Formula & Symmetry & Method & Remark & ΔE$_{mix}$ vs. I4/m Ir$_4$Ni and I4/m Co$_4$Ni [meV/atom] \\
\hline
monoclinic Co$_3$IrNi & #8 & r2SCAN+rVV10 & doubtful: it includes the strain energy of another functional's geometry & 9.641 \\